DFT (PBEsol) gives the band of the antisymmetric Si-Cl stretch of Cl bonded to Si (one mode per cell) at the reacting site after the step SiH2Cl2(g) → SiHCl2* + H* (at an adatom and the nearest rest atom (bare Si and bare Si)) on clean Si(111) surface in its 2×2 reconstruction with adatoms (1.5 nm² cell) (remark: the product may have lower forms) an average length of the stretching bonds of 2.059 Å.